Task: estimate the DFT-r2SCAN result for Hf$_{5}$Si$_{3}$ [P6$_{3}$/mcm, hexagonal] (r2SCAN-optimized geometry).
Answer: product ρλ of resistivity and mean free path (constant mean free path, along a) 29.6 ×10⁻¹⁶ Ω m², product ρλ of resistivity and mean free path (constant mean free path, along c) 16.6 ×10⁻¹⁶ Ω m² and product ρλ of resistivity and mean free path (constant mean free path, from the conductivity's mean over directions) 23.5 ×10⁻¹⁶ Ω m²

Q: What does TASK give for ScNi$_{2}$Si$_{2}$ [I4/mmm, tetragonal] (remark: not checked against measurements)?
A: The product ρλ of resistivity and mean free path (constant mean free path, along a) is 11.5 ×10⁻¹⁶ Ω m², the product ρλ of resistivity and mean free path (constant mean free path, along c) is 6.52 ×10⁻¹⁶ Ω m² and the product ρλ of resistivity and mean free path (constant mean free path, averaged over directions) is 9.17 ×10⁻¹⁶ Ω m².

Task: estimate the DFT-r2SCAN result for D0c Pt$_{3}$Al (r2SCAN-optimized geometry) (remark: the lattice has imaginary phonons at 295 K in one or more functionals).
Answer: product ρλ of resistivity and mean free path (constant mean free path, along a) 11.7 ×10⁻¹⁶ Ω m², product ρλ of resistivity and mean free path (constant mean free path, along c) 15.4 ×10⁻¹⁶ Ω m² and product ρλ of resistivity and mean free path (constant mean free path, from the conductivity's mean over directions) 12.7 ×10⁻¹⁶ Ω m²

Q: What does DFT-PBEsol give for PtIn$_{2}$ [Fm$\bar{3}$m, cubic] (r2SCAN-optimized geometry)?
A: The product ρλ of resistivity and mean free path (constant mean free path) is 9.50 ×10⁻¹⁶ Ω m².

Q: What does DFT-PBEsol give for Hf3Cu4Si4 [Immm] (r2SCAN structure, axes a < b < c)?
A: The product ρλ of resistivity and mean free path (constant mean free path, along a) is 22.5 ×10⁻¹⁶ Ω m², the product ρλ of resistivity and mean free path (constant mean free path, along b) is 13.1 ×10⁻¹⁶ Ω m², the product ρλ of resistivity and mean free path (constant mean free path, along c) is 19.4 ×10⁻¹⁶ Ω m² and the product ρλ of resistivity and mean free path (constant mean free path, from the conductivity's mean over directions) is 17.4 ×10⁻¹⁶ Ω m².

Task: estimate the DFT-PBEsol result for ullmannite (NiSbS) (r2SCAN-optimized geometry).
Answer: product ρλ of resistivity and mean free path (constant mean free path) 26.3 ×10⁻¹⁶ Ω m²

Q: What does DFT-r2SCAN give for Sc$_{2}$RuSi$_{2}$ [C2/m, monoclinic] (r²SCAN geometry, b < c < a setting)?
A: The product ρλ of resistivity and mean free path (constant mean free path, from the conductivity's mean over directions) is 29.3 ×10⁻¹⁶ Ω m².

Q: What does DFT-HSE06 give for CrB-type HfAl [Cmcm, orthorhombic] (relaxed using the r2SCAN functional, a the shortest axis and b the longest)?
A: The product ρλ of resistivity and mean free path (constant mean free path, along a) is 7.13 ×10⁻¹⁶ Ω m², the product ρλ of resistivity and mean free path (constant mean free path, along b) is 22.5 ×10⁻¹⁶ Ω m², the product ρλ of resistivity and mean free path (constant mean free path, along c) is 20.2 ×10⁻¹⁶ Ω m² and the product ρλ of resistivity and mean free path (constant mean free path, from the conductivity's mean over directions) is 12.8 ×10⁻¹⁶ Ω m².

Task: estimate the LAK result for LuPtGe [Pnma, orthorhombic] (relaxed using the r2SCAN functional, b the shortest axis and c the longest).
Answer: product ρλ of resistivity and mean free path (constant mean free path, along a) 21.1 ×10⁻¹⁶ Ω m², product ρλ of resistivity and mean free path (constant mean free path, along b) 11.6 ×10⁻¹⁶ Ω m², product ρλ of resistivity and mean free path (constant mean free path, along c) 26.8 ×10⁻¹⁶ Ω m² and product ρλ of resistivity and mean free path (constant mean free path, from the conductivity's mean over directions) 17.5 ×10⁻¹⁶ Ω m²

Task: estimate the DFT-HSE06 result for TiRuSi [Pnma, orthorhombic] (relaxed using the r2SCAN functional, b the shortest axis and c the longest) (remark: its Fermi surface is small, so slight doping could change this greatly).
Answer: product ρλ of resistivity and mean free path (constant mean free path, along a) 288 ×10⁻¹⁶ Ω m², product ρλ of resistivity and mean free path (constant mean free path, along b) 198 ×10⁻¹⁶ Ω m², product ρλ of resistivity and mean free path (constant mean free path, along c) 158 ×10⁻¹⁶ Ω m² and product ρλ of resistivity and mean free path (constant mean free path, from the conductivity's mean over directions) 202 ×10⁻¹⁶ Ω m²

Task: estimate the DFT-HSE06 result for Ta$_{4}$N$_{5}$ [I4/m, tetragonal] (r2SCAN-optimized geometry).
Answer: product ρλ of resistivity and mean free path (constant mean free path, along a) 42.8 ×10⁻¹⁶ Ω m², product ρλ of resistivity and mean free path (constant mean free path, along c) 7.24 ×10⁻¹⁶ Ω m² and product ρλ of resistivity and mean free path (constant mean free path, from the conductivity's mean over directions) 16.2 ×10⁻¹⁶ Ω m²

Q: What does r2SCAN + spin-orbit coupling give for Li$_{2}$AuGa [F$\bar{4}$3m, cubic] (remark: not checked against measurements)?
A: The product ρλ of resistivity and mean free path (constant mean free path) is 9.14 ×10⁻¹⁶ Ω m².

Q: What does DFT-r2SCAN give for SrIn$_{3}$ [P6$_{3}$/mmc, hexagonal] (r2SCAN-optimized geometry)?
A: The product ρλ of resistivity and mean free path (constant mean free path, along a) is 17.0 ×10⁻¹⁶ Ω m², the product ρλ of resistivity and mean free path (constant mean free path, along c) is 10.0 ×10⁻¹⁶ Ω m² and the product ρλ of resistivity and mean free path (constant mean free path, from the conductivity's mean over directions) is 13.8 ×10⁻¹⁶ Ω m².

Q: What does DFT-PBEsol give for CaCu5-type YCu5 [P6/mmm] (r2SCAN structure)?
A: The product ρλ of resistivity and mean free path (constant mean free path, along a) is 13.3 ×10⁻¹⁶ Ω m², the product ρλ of resistivity and mean free path (constant mean free path, along c) is 6.17 ×10⁻¹⁶ Ω m² and the product ρλ of resistivity and mean free path (constant mean free path, from the conductivity's mean over directions) is 9.60 ×10⁻¹⁶ Ω m².

Task: estimate the DFT-HSE06 result for fluorite-type ScH$_{2}$ [Fm$\bar{3}$m, cubic] (r2SCAN-optimized geometry).
Answer: product ρλ of resistivity and mean free path (constant mean free path) 12.7 ×10⁻¹⁶ Ω m²

Task: estimate the r2SCAN + spin-orbit coupling result for LiMg$_{2}$Tl [Fm$\bar{3}$m, cubic] (r2SCAN-optimized geometry) (remark: the lattice has imaginary phonons at 295 K in one or more functionals).
Answer: product ρλ of resistivity and mean free path (constant mean free path) 26.4 ×10⁻¹⁶ Ω m²

Task: estimate the r2SCAN + spin-orbit coupling result for YCuSb2 [P4/nmm] (r2SCAN structure).
Answer: product ρλ of resistivity and mean free path (constant mean free path, along a) 15.3 ×10⁻¹⁶ Ω m², product ρλ of resistivity and mean free path (constant mean free path, along c) 61.0 ×10⁻¹⁶ Ω m² and product ρλ of resistivity and mean free path (constant mean free path, from the conductivity's mean over directions) 20.4 ×10⁻¹⁶ Ω m²

Task: estimate the DFT-r2SCAN result for Li4Ba3Bi4 [Immm] (r2SCAN structure, axes a < b < c) (remark: without dispersion, so weakly bound layers or chains may lie too far apart).
Answer: product ρλ of resistivity and mean free path (constant mean free path, along a) 142 ×10⁻¹⁶ Ω m², product ρλ of resistivity and mean free path (constant mean free path, along b) 66.1 ×10⁻¹⁶ Ω m², product ρλ of resistivity and mean free path (constant mean free path, along c) 610 ×10⁻¹⁶ Ω m² and product ρλ of resistivity and mean free path (constant mean free path, from the conductivity's mean over directions) 126 ×10⁻¹⁶ Ω m²

Task: estimate the DFT-HSE06 result for Ni$_{2}$Ga$_{3}$ [P$\bar{3}$m1, trigonal] (r2SCAN-optimized geometry).
Answer: product ρλ of resistivity and mean free path (constant mean free path, along a) 11.1 ×10⁻¹⁶ Ω m², product ρλ of resistivity and mean free path (constant mean free path, along c) 17.0 ×10⁻¹⁶ Ω m² and product ρλ of resistivity and mean free path (constant mean free path, from the conductivity's mean over directions) 12.6 ×10⁻¹⁶ Ω m²

Q: What does LAK give for YNiAl$_{4}$ [Cmcm, orthorhombic] (relaxed using the r2SCAN functional, a the shortest axis and b the longest)?
A: The product ρλ of resistivity and mean free path (constant mean free path, along a) is 12.3 ×10⁻¹⁶ Ω m², the product ρλ of resistivity and mean free path (constant mean free path, along b) is 34.3 ×10⁻¹⁶ Ω m², the product ρλ of resistivity and mean free path (constant mean free path, along c) is 14.1 ×10⁻¹⁶ Ω m² and the product ρλ of resistivity and mean free path (constant mean free path, from the conductivity's mean over directions) is 16.6 ×10⁻¹⁶ Ω m².

Task: estimate the DFT-HSE06 result for Nb$_{3}$Au$_{2}$ [I4/mmm, tetragonal] (r2SCAN-optimized geometry).
Answer: product ρλ of resistivity and mean free path (constant mean free path, along a) 11.2 ×10⁻¹⁶ Ω m², product ρλ of resistivity and mean free path (constant mean free path, along c) 19.6 ×10⁻¹⁶ Ω m² and product ρλ of resistivity and mean free path (constant mean free path, from the conductivity's mean over directions) 13.1 ×10⁻¹⁶ Ω m²

Task: estimate the LAK result for Pd$_{5}$AgP [P4/mmm, tetragonal] (remark: not checked against measurements).
Answer: product ρλ of resistivity and mean free path (constant mean free path, along a) 14.1 ×10⁻¹⁶ Ω m², product ρλ of resistivity and mean free path (constant mean free path, along c) 12.6 ×10⁻¹⁶ Ω m² and product ρλ of resistivity and mean free path (constant mean free path, averaged over directions) 13.6 ×10⁻¹⁶ Ω m²

Task: estimate the DFT-r2SCAN result for RhSn$_{2}$ [I4/mcm, tetragonal] (r2SCAN-optimized geometry).
Answer: product ρλ of resistivity and mean free path (constant mean free path, along a) 13.5 ×10⁻¹⁶ Ω m², product ρλ of resistivity and mean free path (constant mean free path, along c) 19.4 ×10⁻¹⁶ Ω m² and product ρλ of resistivity and mean free path (constant mean free path, from the conductivity's mean over directions) 15.1 ×10⁻¹⁶ Ω m²

Task: estimate the DFT-PBEsol result for Mg$_{4}$Ir$_{7}$As$_{6}$ [Im$\bar{3}$m, cubic] (r2SCAN-optimized geometry).
Answer: product ρλ of resistivity and mean free path (constant mean free path) 24.4 ×10⁻¹⁶ Ω m²

Task: estimate the r2SCAN + spin-orbit coupling result for Au (remark: not checked against measurements).
Answer: product ρλ of resistivity and mean free path (constant mean free path) 8.55 ×10⁻¹⁶ Ω m²

Q: What does DFT-r2SCAN give for Rh3Ga5 [P-1] (r2SCAN structure, axes a < b < c)?
A: The product ρλ of resistivity and mean free path (constant mean free path, from the conductivity's mean over directions) is 46.4 ×10⁻¹⁶ Ω m².

Task: estimate the DFT-HSE06 result for PdBi [P6$_{3}$/mmc, hexagonal] (remark: not checked against measurements).
Answer: product ρλ of resistivity and mean free path (constant mean free path, along a) 9.73 ×10⁻¹⁶ Ω m², product ρλ of resistivity and mean free path (constant mean free path, along c) 12.0 ×10⁻¹⁶ Ω m² and product ρλ of resistivity and mean free path (constant mean free path, averaged over directions) 10.4 ×10⁻¹⁶ Ω m²

Task: estimate the DFT-r2SCAN result for LuNi$_{4}$B [P6/mmm, hexagonal] (remark: not checked against measurements).
Answer: product ρλ of resistivity and mean free path (constant mean free path, along a) 22.3 ×10⁻¹⁶ Ω m², product ρλ of resistivity and mean free path (constant mean free path, along c) 8.93 ×10⁻¹⁶ Ω m² and product ρλ of resistivity and mean free path (constant mean free path, averaged over directions) 14.9 ×10⁻¹⁶ Ω m²

Q: What does DFT-PBEsol give for InBi [P4/nmm, tetragonal] (r2SCAN-optimized geometry) (remark: without dispersion, so weakly bound layers or chains may lie too far apart)?
A: The product ρλ of resistivity and mean free path (constant mean free path, along a) is 28.4 ×10⁻¹⁶ Ω m², the product ρλ of resistivity and mean free path (constant mean free path, along c) is 38.5 ×10⁻¹⁶ Ω m² and the product ρλ of resistivity and mean free path (constant mean free path, from the conductivity's mean over directions) is 31.1 ×10⁻¹⁶ Ω m².

Q: What does DFT-r2SCAN give for Cs3Cu8Se6 [C2/m] (r2SCAN structure, axes b < c < a)?
A: The product ρλ of resistivity and mean free path (constant mean free path, from the conductivity's mean over directions) is 58.3 ×10⁻¹⁶ Ω m².

Q: What does DFT-HSE06 give for AlB2-type LuB$_{2}$ (r2SCAN-optimized geometry)?
A: The product ρλ of resistivity and mean free path (constant mean free path, along a) is 11.3 ×10⁻¹⁶ Ω m², the product ρλ of resistivity and mean free path (constant mean free path, along c) is 12.9 ×10⁻¹⁶ Ω m² and the product ρλ of resistivity and mean free path (constant mean free path, from the conductivity's mean over directions) is 11.8 ×10⁻¹⁶ Ω m².

Task: estimate the DFT-r2SCAN result for B2 CuBe (remark: not checked against measurements).
Answer: product ρλ of resistivity and mean free path (constant mean free path) 6.35 ×10⁻¹⁶ Ω m²